We ran rev-vdW-DF2 on the elementary step Co(CH₂CHCH₂)(CO)₃* → Co(CH₂CHCH)(CO)₃* + H* on CoSi(100) (Co/Si termination, Cl precoverage 6.4 nm⁻²) (simulation cell of 1.56 nm² in the surface plane) (remark: this method missed its lab check on clean surfaces' barriers; the barrier may be too high, as the path starts above the reactants' lowest state; the surface itself rearranges; the layer rearranges into a higher form than its reference, and a lower one may exist; any barrier to entering the layer is left out) and found that its energy of the transition state relative to the gas-phase reactant is 0.13 eV.
When Si on C's site next to a vacancy of C in 4H-SiC (P63mc) (on the hexagonal site of C and the quasi-cubic site of C, net spin 0 μB at charge 0 and 1 μB at charge -1) is calculated with DFT-r2SCAN (remark: such energies were too low in their lab check), the vertical photoionization energy (electron release from charge -1) is 0.84 eV and the vertical emission energy if radiative (hole capture at charge -1) is 1.77 eV.
When Os_Ga in zinc-blende gallium(III) arsenide (No. 216) (charge 0, spin 1/2, about C3v symmetry, nucleus: As with 4 Ga at 2.45 Å, 6.12 Å from the atom with the most spin, mean of 3 alike) is calculated with DFT-HSE06 (remark: sensitive to the k-mesh), the net spin on the atom (in its Voronoi cell) is 0.009 electrons, the net s spin on the atom (in its PAW sphere) is 0.002 electrons and the net p spin on the atom (in its PAW sphere) is 0.003 electrons.
We ran DFT-HSE06 on Se on N's site in wurtzite AlN (P63mc) (charge 0, spin 1/2, about Cs symmetry, nucleus: N with 4 Al at 1.85 to 1.90 Å, 3.25 Å from the atom with the most spin) and found that its principal ¹⁴N hyperfine value (smallest in size) is 29.8 MHz, its principal ¹⁴N hyperfine value (middle in size) is 29.9 MHz, its principal ¹⁴N hyperfine value (largest in size) is 36.1 MHz and its core-polarization part of the isotropic ¹⁴N hyperfine coupling is -1.41 MHz.
When Pd_Si in silicon carbodiimide nitride (No. 41) is calculated with DFT-HSE06 (remark: a charge may not be stable; the carriers may be the host's own), the lowest stable charge is -4 e.
We ran DFT-PBEsol on the band of the antisymmetric C-H stretch of CH3 bonded to Si (6 modes per cell) at the reacting site before the step O-SiMe3* + SiCl4 → O-SiCl3* + SiMe3Cl (earlier: SiMe3(NMe2) binds at O-H and loses NMe2 as HNMe2) on α-cristobalite SiO2(101) with 4.9 single silanols per nm² (1.6 nm² cell) and found that its mean length of the stretching bonds is 1.104 Å.
When an N atom (bonded to 2 C and Zr; one of 2 alike) of intact adsorbed Zr(NMe2)4 on clean Ge(100)-p(2×2) with buckled dimers (surface coverage 0.78 nm⁻²) is calculated with HSE06 ΔSCF on r2SCAN+rVV10 geometries (remark: its lab check passed, but had no case like this), the core-level N 1s binding energy (from the vacuum level of the adsorbate-free surface, calibrated to one measured line) is 402.93 eV.
We ran binary-encounter-Bethe (BEB) theory on Hartree-Fock orbitals with an ωB97M-V threshold on gaseous Ti(SH) (name: (sulfanyl)titanium) (remark: not checked against measurements; its ionization threshold is unsure) and found that its total electron-impact ionization cross section at 8 eV is 0.512 Å², its total electron-impact ionization cross section at 10 eV is 1.37 Å², its total electron-impact ionization cross section at 12 eV is 2.60 Å² and its total electron-impact ionization cross section at 15 eV is 4.31 Å².
We ran spin-polarized r2SCAN+rVV10 on geometries relaxed without spin on (001)-oriented polar orthorhombic Hf₀.₅Zr₀.₅O₂ (space group Pca2_1) between short-circuited nitrogen-terminated TiN(111) electrodes (8 cation planes thick, ordered alloy, rock-salt TiN strained to fit the film, abrupt single-domain model, polarization counted from cubic fluorite, with 1 O added for each outermost cation at its top interface, polarized away from the top interface) (remark: the same calculation in HSE06 missed its lab check; an electrode reconstructed; sensitive to spin) and found that its electron barrier (interface that the polarization points away from) is 3.68 eV, its electron barrier (interface that the polarization points toward) is 4.37 eV, its hole barrier (interface that the polarization points away from) is 0.95 eV and its hole barrier (interface that the polarization points toward) is 0.26 eV.
We ran DFT-r2SCAN on an ordered alloy formed by replacing 1 out of every 16 Cu atoms with Ga in copper (No. 225) (Cu₁₅Ga cell with Im-3m symmetry, no net charge) (remark: good to about 1 Å³) and found that its volume change per Ga atom (from the pure host) is 2.9 Å³.
We ran r2SCAN+rVV10//rev-vdW-DF2 on the reaction HI* → H* + I* on Rh(111) precovered with 1.9 acac per nm² (1.57 nm² cell, acac: acetylacetonate) (remark: not checked against measurements; the slab's lower magnetic state isn't used) and found that its reaction energy (each species adsorbed separately) is -2.24 eV.
When Feᵢ in hafnium diboride (No. 191) is calculated with PBEsol on r2SCAN geometries (remark: not checked against measurements; may not be converged with the cell's size; a moment differs between the k-meshes; it pushes an atom of B off its site), the solution energy (against bulk Fe) is 7.61 eV.
We ran PBEsol on HSE06 geometries on the (Mn_Ga + Si_Ga) complex in alpha-gallium(III) nitride (charge +1, spin 2, about Cs symmetry, nucleus: Ga with 4 N at 1.94 to 1.95 Å, 3.2 Å from the atom with the most spin, mean of 2 alike) (remark: the isotropic part lacks core polarization) and found that its isotropic ⁶⁹Ga hyperfine coupling a is 20.7 MHz and its axial ⁶⁹Ga hyperfine coupling b (A∥ = a + 2b) is 1.53 MHz.
When Hf on Al's site next to N on O's site in alpha-Al2O3 (R-3c) (charge +1, spin 1/2, about C1 symmetry, nucleus: N with 3 Al at 1.91 to 2.06 Å and 1 Hf at 2.16 Å, part of the defect and with the most spin) is calculated with DFT-HSE06, the isotropic ¹⁴N hyperfine coupling a is 22.2 MHz, the axial ¹⁴N hyperfine coupling b (A∥ = a + 2b) is 37.8 MHz, the quadrupole coupling eQVzz/h of ¹⁴N is 5.99 MHz, the field-gradient asymmetry η is 0.12, the net spin on the atom (in its Voronoi cell) is 0.816 electrons and the net s spin on the atom (in its PAW sphere) is 0.018 electrons.
We ran DD-r2SCAN on interstitial phosphorus (Pᵢ) diffusion in rhombohedral perovskite lanthanum aluminum oxide (path: the lowest for long-range travel, charge -1) (remark: rough, as the host's stress is far from linear; depends on the cell's size; a rival form or path lies close; not checked against measurements) and found that its migration volume (positive if pressure raises the barrier) is 6.1 Å³, its slope of the migration barrier with tensile biaxial strain in the (001) plane is -121 meV/%, its slope of the migration barrier with tensile strain under uniaxial stress along [100] (minimum over orientations) is -70 meV/% and its slope of the migration barrier with tensile strain under uniaxial stress along [100] (maximum over orientations) is -6 meV/%.
We ran DFT-r2SCAN on Rhᵢ in tungsten mononitride (No. 221) (remark: not checked against measurements) and found that its solution energy (against bulk Rh) is 2.38 eV.